DFT results

When interstitial Mo in 4H-SiC (P63mc) (net spin 3 μB at charge +3 and 2 μB at charge +2) is calculated with DD-r²SCAN (remark: the spin is unsure; such values missed their lab check), the photon energy of vertical emission on electron capture at charge +3, if radiative is 2.64 eV, the vertical photoionization energy for electron emission from charge state +2 is 3.32 eV, the vertical optical emission energy, defect to valence band, charge +2 before capture is 0.18 eV and the vertical photoionization energy for hole emission from charge state +3 is 0.86 eV.